Computed values

r2SCAN+rVV10 predicts that Ni2PdSe6 (C2/m) has a reflectivity at 450 nm of 64 %, a reflectivity at 550 nm of 67 %, a reflectivity at 633 nm of 64 % and a reflectivity at 650 nm of 64 %.
r2SCAN+rVV10 predicts that NbBi2 (C2/m, no. 12) has a reflectivity at 450 nm of 54 %, a reflectivity at 550 nm of 55 %, a reflectivity at 633 nm of 54 % and a reflectivity at 650 nm of 54 %.